Simulation summary

[B3LYP-D4/C-PCM] the transition state in the aqueous cleavage of the Ti-O bond of Ti(OSiH3)2(OH)-OSiH3 (a cluster model of a silicate of Ti) by water, 3 further explicit waters, in pure water, hydrolysis; at this point: Ti-O breaks: Ti(central)–O(leaving) bond length = 2.834 angstrom, absolute value of the imaginary frequency = 56 cm⁻¹
[PBE0-D3(BJ) on r2SCAN+rVV10 geometries] a-Si:H with 10 at.% H (H12Si108 model), reaction Si-H + H2S → Si-SH + H2 of one molecule with one Si-H bond, d(Si–H) = 1.49 Å, site selected for a low-lying TS, Si attacked (1 H + 3 Si), H leaving (bonded to 1 Si) (remark: the same calculation in r2SCAN+rVV10 missed its lab check on reaction energies; a learned potential made the glass; some cells of the glass have a lower form): reaction energy ΔE (from the isolated molecule and bare glass, byproduct released as gas, negative if favorable) = -0.47 eV
[DFT (PBEsol)] wurtzite-type GaN with zinc substituted on 16.7% and titanium on 16.7% of the cation sites, Ga32Zn8Ti8N48 SQS (one configuration), (0001) film strained biaxially by -2%, homogeneous +P to -P or reverse switching through the layered hexagonal structure (remark: the same calculation in r2SCAN+rVV10 missed its lab check; real films switch at far lower fields): intrinsic switching field from the maximum slope of the energy path, forward = 38.9 MV/cm, homogeneous-switching coercive field from the path's steepest slope, backward = 38.4 MV/cm
[LAK with a full core hole on r2SCAN geometries] amorphous InGaZnO4 (cooled at 270 K/ps), O atom (neighbours Ga at 1.82 Å (which has 4 O), Ga at 1.86 Å (4 O), Zn at 1.98 Å (5 O); 3.28 Å from the defect) at an O vacancy (charge 0; the missing O was bonded to 2 In and 2 Zn; nearest metals In at 1.4 Å, Zn at 2.0 Å, Zn at 2.0 Å, Zn at 3.3 Å and Ga at 3.3 Å) (remark: such values missed their lab check; a learned potential made the glass; the structure isn't a minimum in HSE06; includes a lasting rearrangement of the glass): O K-edge NEXAFS onset shift referenced to the same atom without the defect = 0.14 eV, shift in the center of gravity of the O K-edge absorption relative to the same atom without the defect = 0.23 eV
[HISS] an O vacancy with added S near the interface of amorphous HfO2 on amorphous In2O3, 2.4 Å into the amorphous In2O3 from interface 1 (remark: one site in one model; a lower structure may be missing; the passivant doesn't stay bonded at the defect; a nearby site is lower; a lower state of another sort isn't counted; includes a wider rearrangement of the stack; not checked against measurements): passivation energy ΔE_pass relative to solid orthorhombic S8 (negative = exothermic), EF at midgap of amorphous In2O3 = -4.07 eV, passivation energy, H2S in and H2 out, exothermic < 0, Fermi level at amorphous In2O3 mid-gap = -3.57 eV
[DFT (r2SCAN)] a-In-Zn-O (cation ratio In:Zn = 2:1), O atom (bonded to 2 In and 2 Zn; 2.94 Å from the defect) at interstitial H (charge -1; as a hydroxyl; nearest metals Zn at 2.4 Å, Zn at 2.7 Å, Zn at 2.7 Å, In at 2.8 Å and In at 2.9 Å) (remark: such values missed their lab check; a learned potential made the glass; it may ionize in a larger cell; metals trap two of the electrons, and in HSE06 such forms are almost never as stable as charge +1; includes a lasting rearrangement of the glass): ¹⁷O quadrupole coupling C_Q (eQV_zz/h) = -3.04 MHz, electric field gradient asymmetry parameter = 0.52
[RPBE//rev-vdW-DF2] *Hf(NH3)F2 → *Hf(NH2)F2 + *H on the Hf/N-terminated HfN(100) facet (remark: the barrier may be too low, as DFT didn't follow the whole path): Ea from the adsorbed reactant = 0.63 eV
[RPBE at r2SCAN's lattice] 3C-carborundum (No. 216), C-C pair (C_Si–C_Si), polytype 3C, total charge Q = +1, local symmetry Cs: mean distance from C to 3 C neighbours for the defect's C with the shorter distance to its nearest C = 1.542 angstrom, bond length C–C, 4th shortest at the defect = 1.574 angstrom
[LAK on r2SCAN geometries] a-Ga-Zn-O (cation ratio Ga:Zn = 1:1), Ga atom (bonded to 4 O; 3.51 Å from the defect) at interstitial H (charge -1; as H on metal; nearest metals Zn at 1.6 Å, Zn at 1.8 Å, Ga at 3.1 Å, Ga at 3.1 Å and Zn at 3.3 Å) (remark: such values missed their lab check; a learned potential made the glass; usually not the lowest form at this charge): ⁷¹Ga NMR quadrupolar coupling parameter C_Q = -17.4 MHz
[r2SCAN+rVV10 with HSE06 band edges + a hydrogenic model with r2SCAN's band mass] rock salt lead monoselenide, Au incorporated on the Pb sublattice, optimal growth conditions for doping, Au at 0 eV and Pb at -1.16 eV on a chemical-potential scale where the pure elements are 0 (remark: not checked against measurements): formation energy E_f of the defect with charge 0 for a Fermi level at the top of the valence band = 1.00 eV
[optB88-vdW//rev-vdW-DF2] CH3CH(CH3)OH* on Rh(111) bearing 2.5 pre-adsorbed N,N′-dimethylacetamidinate (Me-amd) ligands per nm², 1.57 nm² cell, Me-amd: N,N'-dimethylacetamidinate (remark: the same calculation in rev-vdW-DF2 missed its lab check on clean surfaces): ΔE_ads (negative for stable adsorption) = -1.01 eV
[HISS + transition-state theory with a kT/h prefactor] vacant O site near the boundary between non-crystalline La2O3 and non-crystalline SiO2, 0.8 Å into the amorphous La2O3 from interface 2, total charge +1, reaction: H in the O vacancy → the vacancy + H on a nearby anion (remark: one path at one site in one model; not checked against measurements): common logarithm of the forward rate coefficient in s⁻¹, with zero-point correction, at 125 °C = -6.6, common logarithm of the forward rate coefficient in s⁻¹, with zero-point correction, at 400 °C = 1.6, decadic logarithm of the ZPVE-corrected rate constant of the reverse reaction in s⁻¹ at 125 °C = 7.4, decadic logarithm of the ZPVE-corrected rate constant of the reverse reaction in s⁻¹ at 400 °C = 9.9
[rev-vdW-DF2] clean Mo(110) surface, band of the symmetric C-H stretch of CH3 bonded to three Mo (one mode per cell) at the reacting site before the step Me* + H* → CH4 (earlier: CH4 dissociates at a bond to H), 1.1 nm² surface cell (remark: not checked against measurements): surface-normal component of the infrared intensity per cell = 0.2 km/mol
[hybrid DFT (HSE06)] vacant O site near the boundary between non-crystalline La2O3 and non-crystalline HfO2, interface 1, depth 0.5 Å into a-La2O3, CN(Hf) = 1, CN(La) = 3 (remark: one site in one model; the glass itself may hold the carrier; this method missed its lab check): E(-1/-2) − EV, with EV of amorphous HfO2 = 5.24 eV, depth of the (-1/-2) defect level below the conduction band edge of amorphous HfO2 = 0.31 eV
[PBEsol + harmonic transition-state theory on rescaled r2SCAN geometries and vibrations] trinickel silicide (No. 221), He diffusing interstitially, He partial pressure 1 bar, ideal dilute solution model, compounds not considered (remark: not checked against measurements): base-10 logarithm of the permeability in atoms per meter per second at 100 °C = -56.7, base-10 logarithm of the permeability in atoms per meter per second at 400 °C = -23.8, base-10 logarithm of the permeability in atoms per meter per second at 800 °C = -8.5
[DFT (r2SCAN)] a-In-Zn-O (cation ratio In:Zn = 1:3), O atom (bonded to 2 In and 1 Zn; 3.46 Å from the defect) at interstitial H (charge -1; as a hydroxyl; nearest metals In at 2.5 Å, Zn at 2.5 Å, Zn at 2.6 Å, Zn at 2.6 Å and Zn at 2.7 Å) (remark: not checked against measurements; a learned potential made the glass; it may ionize in a larger cell; metals trap two of the electrons, and in HSE06 such forms are almost never as stable as charge +1; includes a lasting rearrangement of the glass; without the cell's charged background, about 0.2 eV higher per unit of positive charge; with the core hole its sign may differ): O 1s BE shift (initial state only) vs. mean O BE of the defect-free film = -0.43 eV, initial-state ΔBE(O 1s) vs. the same atom without the defect = -0.16 eV